compound, symmetry, method, result
C₇H₁₁NO₅, P-1, r2SCAN+rVV10, shear modulus μ 6.1 GPa; modulus of elasticity in tension 16.6 GPa; lateral contraction ratio ν 0.35; density ρ 1.54 g/cm3; bulk modulus of elasticity 17.4 GPa; universal anisotropy factor AU 2.8
LaAg₆In₆, Immm, r²SCAN, La 5d partial density of states at the Fermi level per eV per La atom 0.63; La 4f partial density of states at the Fermi level per eV per La atom 0.095; Ag 4d partial density of states at the Fermi level per eV per Ag atom 0.041; In 5s partial density of states at the Fermi level per eV per In atom 0.061; In 5p partial density of states at the Fermi level per eV per In atom 0.28
SrGeO₃, P-1, r²SCAN, ⟨q_Bader⟩(Sr) 1.67 e; ⟨q_Bader⟩(Ge) 2.42 e; ⟨q_Bader⟩(O) -1.36 e
Fr₂KPbF₆, Fm-3m, HSE, calculated band gap 1.40 eV
BaHgSnS₄, Ama2, r2SCAN+rVV10, Sn 5p orbital occupancy per atom 2.0; S 3p orbital occupancy per atom 4.9; DOS-weighted average of E − E_VBM over occupied S 3p states -1.77 eV
MnRhAs₆, C2/m, r²SCAN, nearest-neighbour Rh–As distance 2.46 Å; nearest-neighbour Mn–As distance 2.47 Å
C₁₀H₂I₂O₂S₂, P2₁/c, r2SCAN+rVV10 shifted to the HSE06 gap, calculated blueshift of the absorption onset from the bandgap 0.10 eV; direct-transition absorption onset at α = 10 × 10⁴ cm⁻¹ 2.08 eV; direct-transition absorption coefficient α(589 nm) 11 per μm; photovoltaic efficiency limit of a 0.5 μm film from direct optical transitions 24.6 %
TiGeSi, Fdd2, r²SCAN, real part of the dielectric constant at a wavelength of 633 nm 7.0; imaginary part of the dielectric function at 633 nm 21